Computed values

Task: estimate the rVV10 result for an atomically thin sheet of monoclinic HfTe5 (hafnium pentatelluride) (space group #8) (number of layers: 1).
Answer: ionization energy 4.9 eV

Q: What does HSE06 hybrid DFT give for a substitutional Ti atom in trigonal Ge (germanium) (space group #164) (on 1 of 36 sublattice sites) (remark: doubtful)?
A: The substitution energy E_sub is 1.4 eV.

Task: estimate the r2SCAN+rVV10 result for a Sb-on-Mg substitution in tetragonal magnesium silver indium sulfide (Mg2AgInS4) (space group #121) (on 1 of 10 sublattice sites).
Answer: substitution energy E_sub 5.2 eV

Q: What does HSE06 hybrid DFT give for tetragonal Ti-Co compound Ti4Co (space group #87)?
A: The computed band gap is 0.0 eV.

Task: estimate the DFT-LDA result for the (010) surface of RbBi2Br7 (space group P-1) (9.1 Å film).
Answer: electron affinity (EA) 4.1 eV

Task: estimate the vdW-DF-C09 result for monoclinic Ag3O4 (silver(II,III) oxide) (space group #14).
Answer: electronic density of states near the Fermi level (within about 0.4 eV) 0.479 states/eV per atom

Q: What does mBEEF give for orthorhombic Ni-Ag-In compound NiAgIn2 (space group #44)?
A: The electronic density of states near the Fermi level (within about 0.2 eV) is 0.427 states/eV per atom and the avg. Fermi velocity vF is 7.481 10⁵ m/s.

Q: What does DFT (PBEsol) give for cubic NbTiSrBaO6 (space group #216)?
A: The unit cell dimension a is 7.984 Å.

Task: estimate the DFT (PBEsol) result for the (010) surface plane of orthorhombic scandium platinum aluminum silicide (Sc2Pt4AlSi) (space group #38) (d_slab = 3.5 Å).
Answer: work function 3.7 eV

Q: What does HSE06 hybrid DFT give for a Sb-on-Pb substitution in tetragonal cesium lead chromium chloride (Cs2PbCrCl6) (space group #87) (on 1 of 4 sublattice sites) (remark: doubtful: the run may have ended in a false, metastable or unconverged electronic or spin state)?
A: The electronic density of states near the Fermi level (within about 0.4 eV) is 0.110 states/eV per atom.

Task: estimate the HSE06+D3 result for a sheet of AlCl3 (space group R-3) (1 layer).
Answer: nearest-neighbor distance averaged over all atoms 2.321 Å, distance between the outermost atomic planes 2.650 Å and unit cell dimension a 5.952 Å

Q: What does DFT-LDA give for SrCa3Ge2S8 (space group C2)?
A: The hole eff. mass (directional harmonic avg.) is 0.843 m₀.

Task: estimate the rVV10 result for monoclinic niobium platinum sulfide (NbPtS4) (space group #10).
Answer: cell volume per atom 20 Å3/atom

Task: estimate the r2SCAN meta-GGA result for tetragonal Mn-Fe-Ni compound MnFe2Ni3(100) (space group #129) (d_slab = 10.4 Å).
Answer: magnetization M 2.0 μB/atom

Q: What does r2SCAN meta-GGA give for a Sb-on-As substitution in tetragonal Sc5As4S (space group #87) (on 1 of 16 sublattice sites)?
A: The electronic density of states near the Fermi level (within about 0.4 eV) is 0.241 states/eV per atom.

Q: What does r2SCAN+SOC give for an As-on-Si substitution in orthorhombic calcium aluminum silicide (Ca4Al3Si) (space group #25) (on 1 of 4 sublattice sites)?
A: The electronic density of states near the Fermi level (within about 0.4 eV) is 0.514 states/eV per atom.

Task: estimate the r2SCAN+rVV10 result for neutral antisite Se on the Ga sublattice (site 1 of 4) in trigonal ordered Ga0.5Al0.5Se0.875S0.125 (space group #156) (48-site supercell, all Δμ = 0 relative to the elemental phases) (remark: doubtful: it includes the strain energy of another functional's geometry).
Answer: formation enthalpy 2.6 eV

Q: What does r2SCAN+SOC give for Cs2SnBr4I2 (space group I4/mmm) (remark: doubtful: it includes the strain energy of another functional's geometry)?
A: The formation energy is -1.4 eV/atom.

Task: estimate the r2SCAN meta-GGA result for hexagonal Mg-Pd-Ga-Al compound Mg3PdGa2Al3(10-10) (space group #189) (d_slab = 5.9 Å).
Answer: work function 4.0 eV

Q: What does PET-OMat-S (machine-learned potential) give for tetragonal Ni-Pt-Al compound NiPt5Al2 (space group #139)?
A: The formation energy is -0.7 eV/atom.

Q: What does DFT (PBEsol) give for Ti4Cu3PtAl8 (space group I4/mmm)?
A: The cell volume per atom is 15 Å3/atom.

Task: estimate the r2SCAN meta-GGA result for a Zn-on-Al substitution (8-fold site) in tetragonal Y-Sc-Al compound Y3ScAl4 (space group #123) (on 1 of 16 sublattice sites).
Answer: substitution energy E_sub 0.0 eV

Q: What does PBEsol+U give for orthorhombic magnesium zinc nickel oxide (Mg2ZnNiO4) (space group #65) (remark: not the ground state)?
A: The computed band gap is 2.4 eV.

Q: What does HISS give for a neutral Ti vacancy defect in rhombohedral Ti-W-Mo-Al compound TiW2Mo4Al (space group #166) (32 atoms per supercell)?
A: The electronic density of states near the Fermi level (within about 0.4 eV) is 0.637 states/eV per atom.